First-principles data

one Rh adatom on F/Si(100)-(2×1) with F–Si–Si–F dimers, with any surface reaction taken into account / HSE06+D3(BJ)//r2SCAN+rVV10 (remark: the same calculation in r2SCAN+rVV10 missed its lab check; an atom lies within the surface; it reacts with the surface, and a lower structure may well be missing) / binding energy against the free atom (positive if bound) 4.46 eV
hydroxylated hexagonal La₂O₃(0001) (10.0 OH/nm²), reaction aniline → NHPh* + H* (by N-H scission), 1.20 nm² periodic slab model / rev-vdW-DF2//r2SCAN+rVV10 (remark: r2SCAN+rVV10 missed its lab check on barriers; includes a rearrangement of the surface; the slab has a lower form; the surface has many forms, and lower ones may exist) / activation barrier (from the adsorbed state) 0.34 eV
amorphous InGaZnO4, In atom (bonded to 6 O; 3.47 Å from the defect) at interstitial H (charge -1; as H on metal; nearest metals Zn at 1.7 Å, In at 2.1 Å, Zn at 2.9 Å, Ga at 3.0 Å and In at 3.2 Å) / LAK on r2SCAN geometries (remark: such values missed their lab check, which had only other elements; a learned potential made the glass; usually not the lowest form at this charge; includes a lasting rearrangement of the glass) / quadrupole coupling C_Q of ¹¹⁵In -123 MHz
dissociative ionization of gaseous MoF by electron impact to give Mo + F⁺ + 2 e⁻ / PBE0-D3(BJ)//ωB97X-D3(BJ) (remark: not checked against measurements) / thermochemical threshold energy at 0 K 22.10 eV
pristine anatase TiO₂(101), ordered monolayer of the sulfonic acid C18H38O3S (R-SO3H → RSO3* + H*, R = octadecyl, H* on a surface anion), packing density 3.45 molecules/nm², 2 per supercell / BEEF-vdW on rev-vdW-DF2 geometries (remark: not checked against measurements) / reaction energy per molecule (from the uncoated surface and the gas, negative if favourable) -2.51 eV
gas-phase dissociative electron attachment e⁻ + InMe2(SMe) → InMe2⁻ + SMe / B2GP-PLYP-D3(BJ)//ωB97X-D3(BJ) (remark: not checked against measurements) / thermochemical threshold energy at 0 K 1.89 eV
Ir(CH₂CHCH₂)(CO)₃_ads on iridium (111) / RPBE//rev-vdW-DF2 (remark: the same calculation in rev-vdW-DF2 missed its lab check; a bond is so stretched that an adsorbate may be little more than its pieces; a ligand is bound by another atom than usual; some starts fell apart, so it may be short-lived) / adsorption energy (negative if bound) -1.80 eV / formation energy (against Ir(s), CH4(g), H2O(g) and H2(g)) 8.13 eV
Al(CH₂CHCH₂)(N(CH₃)₂)2 surface species on (110)-oriented, Al/Co-terminated CoAl / optB88-vdW//rev-vdW-DF2 (remark: the same calculation in rev-vdW-DF2 missed its lab check; the program warned about an electronic state) / adsorption energy (negative if bound) -3.34 eV / formation energy (against Al(s), CH4(g), NH3(g) and H2(g)) 3.00 eV
w-GaN:Sc with Sc at 50% of cation sites, located in every other (0001) cation plane, Ga₂₄Sc₂₄N₄₈ cell at zero stress, uniform ferroelectric switching through the h-BN-like structure / r2SCAN+rVV10 (remark: not checked against measurements) / switching barrier 100.8 meV per formula unit / energy of the reversed state relative to the start, with the dopants left in place 0.1 meV per formula unit
monoclinic HfO₂, N interstitial, total spin moment of 0 μB in the -1 charge state and 1 μB in the -2 charge state / DD-r2SCAN (remark: a lower electronic state was found; one charge is never the lowest (negative U); one vibration describes it poorly; from an extrapolated curve; such barriers missed their lab check, and real ones can be far lower) / classical capture barrier from the configuration-coordinate curves (electron capture at charge -1) 0.29 eV / Marcus capture barrier (electron capture at charge -1) 0.17 eV
gaseous CoCp(CO)(N2) / ωB97M-V//PBE0-D3(BJ) (remark: a ground state's spin is unsure) / ground-state spin multiplicity 1
Al (Fm3̄m, cubic), Cu_Al–F_Al pair (with F off-center), 108-site cell, d_pair = 2.40 Å, site-to-site distance 2.82 Å, no host neighbors in common, CN(F–Al) = 2 / DFT-r2SCAN (remark: this method missed its lab check on indium's pairs in Cu and Ag; may include binding to the vacancy beside F; may not be converged with the k-mesh) / binding energy (positive if they attract) 0.113 eV
non-crystalline In–Ga–Zn oxide with [In]:[Ga]:[Zn] = 10:1:1, O atom (bonded to 3 In and 1 Zn at 1.95 to 2.30 Å), undefected host, quenched structure no. 1 / HSE06 on r2SCAN geometries (remark: such values missed their lab check; a learned potential made the glass) / quadrupole coupling C_Q of ¹⁷O 2.27 MHz
bare W(110), ordered monolayer of the alkyne C8H6 (R-C≡CH → RCC* + ½ H2, R = phenyl), 3.54 molecules per nm², 1 per cell / rev-vdW-DF2 (remark: not checked against measurements) / reaction energy per molecule (from the uncoated surface and the gas, negative if favourable) -4.10 eV / reaction energy per area (from the uncoated surface and the gas, negative if favourable) -14.5 eV/nm² / work function of the uncoated surface 5.06 eV
non-crystalline In–Ga–Zn oxide with [In]:[Ga]:[Zn] = 1:1:2, In atom (with a share of the trapped electrons; neighbours O at 2.20, 2.21, 2.31, 2.34 and 2.39 Å; nearest metal Zn at 2.95 Å; 2.98 Å from the defect) at interstitial H (charge -1; as a hydroxyl; nearest metals Zn at 2.4 Å, Zn at 2.4 Å, Zn at 2.5 Å, Ga at 2.8 Å and In at 3.0 Å) / DFT-r2SCAN (remark: not checked against measurements; a learned potential made the glass; it may ionize in a larger cell; metals trap two of the electrons, and in HSE06 such forms are almost never as stable as charge +1; without the cell's charged background, about 0.2 eV higher per unit of positive charge; with the core hole its sign may differ) / initial-state In 1s binding-energy shift (relative to its element's mean in the defect-free film) 0.41 eV / initial-state In 1s binding-energy shift (relative to the same atom without the defect) 0.08 eV
low-cristobalite SiO₂(101) with surface Si–CH₃ species at an areal density of 4.9 nm⁻², F atom (bonded to Si of the surface) of reacted ClF3 (split into ClF (with no bond to the surface), CH3F (with CH3 from the slab, with no bond to the surface) and F (on Si)), coverage 0.61 × 10¹⁴ cm⁻² / PBEsol ΔSCF on r2SCAN+rVV10 geometries (remark: not checked against measurements; other products may be lower) / core-level F 1s binding-energy shift (relative to F bonded to Cl in gaseous ClF3, the mean over its unlike such atoms) -1.43 eV
M-phase (P21/c) Hf₀.₅Zr₀.₅O₂ (011) film with 7 layers of metal ions and vacuum on both sides, plane-by-plane Hf/Zr ordering, uncovered surfaces / one-shot HSE06 on r2SCAN+rVV10 orbitals and geometries (remark: not checked against measurements; the k-mesh can miss a band edge) / ionisation energy (face with the higher vacuum level) 7.20 eV / ionisation energy (face with the lower vacuum level) 6.80 eV / electron affinity (face with the higher vacuum level) 2.06 eV / electron affinity (face with the lower vacuum level) 1.66 eV / computed band gap (counting any surface states) 5.14 eV
non-crystalline In–Ga–Zn oxide with [In]:[Ga]:[Zn] = 5:1:6, Zn atom (bonded to 5 O; 3.42 Å from the defect) at an O vacancy (charge 0; the missing O was bonded to 2 In and 2 Zn; nearest metals Zn at 2.1 Å, In at 2.3 Å, Zn at 2.3 Å, In at 2.5 Å and Zn at 2.9 Å) / DFT-r2SCAN (remark: not checked against measurements; a learned potential made the glass; it may ionize in a larger cell; with the core hole its sign may differ) / initial-state Zn 1s binding-energy shift (relative to its element's mean in the defect-free film) -0.07 eV / initial-state Zn 1s binding-energy shift (relative to the same atom without the defect) 0.04 eV
the gas-phase dissociative ionization e⁻ + MoOF → MoO⁺ + F + 2 e⁻ / B2GP-PLYP-D3(BJ)//ωB97X-D3(BJ) (remark: not checked against measurements; a ground state's spin is unsure) / thermochemical threshold energy at 0 K 13.44 eV
beta-Ga₂O₃, oxygen divacancy, at O sites with 3 Ga neighbors (average 1.91 Å) and 4 Ga neighbors (average 2.01 Å), spin moment 1 μB in the +3 charge state and 0 μB in the +2 charge state, with the +2 charge state in a metastable structure / DD-r2SCAN (remark: one charge is never the lowest (negative U); the pair isn't bound at some charges; such barriers missed their lab check, and real ones can be far lower) / classical capture barrier from the configuration-coordinate curves (electron capture at charge +3) 1.02 eV / Marcus capture barrier (electron capture at charge +3) 0.41 eV
the gas-phase dissociative electron attachment e⁻ + TaOF → TaO + F⁻ / r2SCAN-D4//ωB97X-D3(BJ) (remark: not checked against measurements) / thermochemical threshold energy at 0 K 2.87 eV
Mo(CH3NCH2)(N(CH3)2)3 adsorbed on Mo(321) / r2SCAN+rVV10//rev-vdW-DF2 (remark: the same calculation in rev-vdW-DF2 missed its lab check; some starts fell apart, so it may be short-lived) / formation energy (against Mo(s), CH4(g), NH3(g) and H2(g)) 5.43 eV
gas-phase reaction CH2F2 → CH2F + F / r2SCAN-D4//PBE0-D3(BJ) / bond dissociation enthalpy at 298 K 481.0 kJ/mol
substitutional Pd impurity at a lattice site 2.1 Å beneath the (0001) surface of Ru / rev-vdW-DF2 (remark: this method missed its lab check on pure metals) / substitution energy (Pd taken from solid Pd, Ru returned to solid Ru) 0.75 eV / segregation energy (from the like site 4.2 Å deep, negative if this site is favored) 0.31 eV